formula & case & theory & remark & average length of the bonds undergoing the stretching vibration [angstrom] \\
\hline
amorphous SiO$_2$ surface model (OH coverage = 4.1 nm⁻²) & band of the antisymmetric C-H stretch of CH3 bonded to N (the higher in wavenumber of 2 such; 2 modes per cell) at the reacting site before the step O-H* + (O)2Hf(C5H5)(NMe2)* → (O)3Hf(C5H5)* + HNMe2 (earlier: HfCp(NMe2)3 binds at O-H and loses NMe2 as HNMe2, then the grafted group loses NMe2 as HNMe2 to another O-H), cell area 1.5 nm² & DFT-PBEsol & one small patch, and a learned potential made the glass & 1.105 \\